Compound, Space group, Case, Functional, Density of states at the Fermi level [states/(eV atom)]
cubic Au, "Fm3̄m, cubic", "freestanding [111]-oriented nanowire, 1.31 nm in diameter,, 55 atoms per repeat", PBEsol on rescaled r2SCAN geometries, 0.554
tetragonal Mo₂N, "I4₁/amd, tetragonal", "freestanding 0.43-nm-thick (100)-oriented thin film, 2 atomic layers", RPBE on rescaled r2SCAN geometries, 1.03